PtPdSi [No. 216], (1 1 0) face, thickness t = 4.1 Å | DFT (PBEsol) | workfunction: 5.22 eV
β-brass (CuZn) [No. 221] | MACE-MPA-0 (machine-learned potential) | heat of formation: -0.09 eV per atom; vs experiment: formation enthalpy -23.45 kJ/mol, or -0.1215 eV/atom (β′, 298 K)
NiSi [Pmmn], (010) surface, 16.3 Å film | DFT (PBEsol) | workfunction: 4.90 eV; vs experiment: NiSi (Pnma): work function 4.7 eV
MgZnO2 [No. 12], neutral Zn monovacancy (site 1 of 2), 24-atom cell, μ_i = μ_i(pure element) | r²SCAN+D4 (remark: doubtful: it includes the strain energy of another functional's geometry) | energy of formation: 5.10 eV